Calculations on an oxygen atom occupying a nitrogen lattice site (next to 4 Nb, 1 Ti and 1 Zr) in N4NbTiZr2 (space group P4mm, tetragonal) (1 out of 16) with r2SCAN yield an energy of substitution of -1.1 eV.
With r2SCAN, we obtain for neutral phosphorus on the manganese site in BaMnP2Rh (space group I-4m2, tetragonal) (simulation box of 25 atoms) a D(E) averaged from about 0.4 eV below to about 0.4 eV above EF of 0.523 states/eV per atom.